Na in Im-3m / DFT (PBEsol) / DOS near EF (about ±0.4 eV): 0.465 states/eV per atom / polycrystalline shear modulus in the Voigt-Reuss-Hill approximation: 2.68 GPa / Young's modulus (Voigt–Reuss–Hill average): 7.26 GPa / c11: 8.88 GPa / c12: 7.83 GPa / c44: 6.64 GPa [expt.: shear modulus 2.53 GPa, Young's modulus 6.8 GPa (bcc, 298 K), C11 7.3 GPa (300 K), C12 6.25 GPa (single crystal, 298 K), C44 4.26 GPa (bcc, single crystal)]
Ag3Pt in Pm-3m / DFT (PBEsol) / DOS near EF (about ±0.4 eV): 0.306 states/eV per atom / Young's modulus (Voigt–Reuss–Hill average): 118.8 GPa / ω_max(Γ) of the simulation cell: 187.6 cm-1 / enthalpy of mixing ΔH_mix with respect to pure Fm-3m platinum and Fm-3m silver: 15.89 meV atom⁻¹